Calculated properties

Within HSE06 on r²SCAN geometries, Tl substituting for Si at the (111) coherent twin boundary in silicon carbide (SiC) (#216) (a rotation twin, charge -1) (remark: not checked against measurements) is found to have a dopant segregation energy at the site closest to the fault plane, taken from the side of the polar fault with the lower dopant energy, negative values meaning segregation is favored of -0.019 eV. Within r²SCAN, Al substituting for W at the unstable stacking fault for 1/2[1$\bar{1}$1] slip on (110) in tungsten (W) (#229) (remark: not checked against measurements) is found to have a segregation energy at the site closest to the fault plane (negative = bound) of -0.564 eV and a change in fault energy per 1% of sites, estimated for a dilute random solid solution of -20.4 mJ/m². Within r²SCAN, Ni replacing Ti at a stacking fault with (001) fault plane in titanium disilicide (TiSi$_{2}$) (#70) (with a shift of 1/4[110], axes b < a < c) (remark: not checked against measurements) is found to have a segregation energy at the site closest to the fault plane (negative = bound) of -0.137 eV and a segregation energy at the lowest-energy site near the fault (negative = bound) of -0.167 eV. C substituting for P at the (111) coherent twin boundary in indium phosphide (InP) (#216) (a rotation twin, charge -1) was studied in HSE06 on r²SCAN geometries (VASP) (remark: not checked against measurements; uncertain by about 0.005 eV from the potential step across the fault), where its dopant segregation energy at the site closest to the fault plane, taken from the side of the polar fault with the lower dopant energy, negative values meaning segregation is favored equals 0.021 eV and its minimum segregation energy over sites near the planar fault, for the side of the polar fault on which the defect has the lower energy, negative if bound to the fault equals 0.009 eV.